First-principles data

- P6₃mc phase of GaN with 2.08% of its gallium atoms replaced by tin (9.2×10²⁰ cm⁻³), periodic charge-neutral doping, pristine r2SCAN lattice constants, SOC not included: r2SCAN (remark: not checked against measurements) band velocity at the Fermi surface normalized to the undoped band's (corrected for the dopant array's band folding) 0.95, unfolded spectral weight at the Fermi wave vector kF 81 %, tin admixture in the band at the Fermi energy 6.8 %, projection of the pristine host band onto the atom the dopant replaces, at the Fermi surface 0.7 %
- amorphous InGaZnO4 of low density (5.53 g/cm³), O atom (bonded to 1 In and 3 Zn at 1.94 to 2.12 Å), defect-free, quenched sample 7: HSE06 on r2SCAN geometries (remark: such values missed their lab check; a learned potential made the glass) ¹⁷O C_Q 3.44 MHz